La2SeSHF in P-6m2, 2 + 2 superlattice
functional: PBEsol
electron effective mass: 0.40 m_0